PBE predicts that a freestanding sheet of Mo₃SeS₂Te₃ (remark: doubtful: it includes the strain energy of another functional's geometry) has a mixing enthalpy ΔH_mix with respect to MoSTe and MoSeTe in the same 2D structure of 6.849 meV per atom.